{"formula": "B19 TiPt", "sg": "Pmma", "case": "+3.38% shear strain between [100] and [010]", "xc": "DFT-PBEsol", "density of states N(E) averaged over approximately EF ± 0.2 eV [states/eV per atom]": 0.987, "⟨vF⟩ [10⁵ m/s]": 3.408, "total energy per atom referenced to zero strain [meV per atom]": 4.069, "shear stress σs [GPa]": 2.505}